Formula, Symmetry, Case, Method, Remark, Result
Rb3KI4, Cmmm, -2% biaxial strain in the (001) plane, hybrid DFT (HSE06), -, calculated electronic band gap 4.86 eV
trigonal Ba1 Ca1 Ge2 Zn2, #164, -, r²SCAN+SOC, -, V/N 24.4 A^3/atom
triclinic Hf4 Mg3 Zr2, #2, at p = 3 GPa, HISS, -, calculated electronic band gap 0.00 eV
monoclinic Li2 S5 Sr2 Th1, #12, -, r²SCAN+D4, -, formation enthalpy -2.19 eV per atom
Ga5NP4, R3m, -, PET-OMAD-S+D3(BJ) (machine-learned potential), -, formation enthalpy -0.29 eV per atom
LaTi2PdAu, I4mm, -, DFT (LDA), -, formation enthalpy -0.38 eV per atom
MgSnSiO5, Cc, -, DFT-PBEsol, without LO-TO splitting, highest phonon wavenumber at q = 0 (without LO–TO splitting) 955 cm^-1
rhombohedral At1 Ba2 O6 Rb1, #148, -, PET-MAD-S 1.6 (machine-learned potential), -, lowest zone-center optical phonon frequency (negative if imaginary) 62.21 cm^-1
tetragonal Li3 Na1 Te2, #115, -, MACE-MPA-0 (machine-learned potential), -, Hill shear modulus 14.93 GPa; VRH-averaged elastic modulus E 36.27 GPa; elastic tensor component C11 41.87 GPa; elastic tensor component C12 8.98 GPa; elastic tensor component C13 11.64 GPa; elastic tensor component C33 42.27 GPa
monoclinic C1 N3 Ta2 Ti2, #6, -, DFT (r2SCAN), -, mean distance between the titanium site and the 6 closest atoms 2.204 Å
monoclinic Br3 Cl1 H3 I2 Li3, #8, biaxially strained by -0.5% in the (001) plane, hybrid DFT (HSE06), -, calculated electronic band gap 5.07 eV
rhombohedral Hf1 La2 O6 Zn1, #148, -, DFT (r2SCAN), without LO-TO splitting, highest phonon wavenumber at q = 0 (without LO–TO splitting) 714 cm^-1
rhombohedral Ge2 Pb5 Sn1, #160, -, DFT-PBEsol, -, calculated electronic band gap 0.00 eV
monoclinic As1 Ca1 Mg1 N3, #4, -, PBEsol+D3(BJ), doubtful: it includes the strain energy of another functional's geometry, formation enthalpy -0.71 eV per atom
monoclinic As2 Ba3 Sb2 Sr1 Zn2, #6, -, MACE-MPA-0 (machine-learned potential), -, "speed of sound (shear waves, polycrystal) 1.374 km s⁻¹; Debye temperature from elastic wave velocities 139.9 K"
Fe3Zn, P4/mmm, -, r²SCAN+SOC, -, density of states within about 0.2 eV of the Fermi energy 0.516 states/eV per atom; maximum local spin moment 2.892 μ_B; maximum absolute local orbital moment 0.043 μ_B